Calculated properties

1. amorphous In-Ga-Zn oxide (In:Ga:Zn = 10:1:1), In atom (neighbours O at 2.10, 2.15, 2.19, 2.29, 2.31 and 2.37 Å; nearest metal In at 3.32 Å), defect-free, quenched sample 6: r2SCAN meta-GGA (remark: not checked against measurements; a learned potential made the glass) initial-state indium 1s core-electron binding energy minus its mean value in the film without defects 0.15 eV
2. TiO2(001) (anatase, hydroxylated, terminal OH at 4.7 nm⁻²), surface O atom (bonded to 2 Ti, and to Si of the adsorbate; 0.9 Å below the adsorbate-free surface's top heavy atom) beside intact adsorbed Si(nPr)(OMe)3, surface coverage 0.78 nm⁻²: r2SCAN on r2SCAN+rVV10 geometries (remark: the real surface's full reconstruction is left out) atoms-in-molecules (AIM) charge on O in the ground state -1.37 e, Bader atomic charge q(O) in the core-hole final state, hole charge counted -0.84 e
3. Ga-Zn-O in the amorphous phase (Ga:Zn at. ratio 1:2), mean spectrum of 8 random O atoms, sample 7, generated by quenching, no defect introduced, smeared by 1 eV, energy axis anchored to the peak position measured for ZnO: LAK with a full core hole on r2SCAN geometries (remark: not checked against measurements; a learned potential made the glass) O K-edge XANES peak cross-section (only peak) 1.01 Mb
4. silicon carbodiimide nitride (space group Aea2), substitutional titanium on the carbon site (Ti_C): HSE06 hybrid DFT Ti–N nearest-neighbour bond length for charge -2 1.75 Å, titanium displacement from the lattice site in the -2 charge state 1.24 Å, Ti–N nearest-neighbour bond length for charge -3 1.83 Å, titanium displacement from the lattice site in the -3 charge state 1.14 Å, Ti–N nearest-neighbour bond length for charge -4 1.78 Å, titanium displacement from the lattice site in the -4 charge state 1.27 Å